Calculated properties

At the DFT (r2SCAN) level, SnCdNa<sub>2</sub>SSe<sub>3</sub> (space group No. 8) shows a computed smallest direct gap of 1.479 eV.

At the PBE0-1/3 level, C<sub>36</sub>H<sub>30</sub>O<sub>6</sub> (space group No. 2) shows a computed smallest direct gap of 2.874 eV.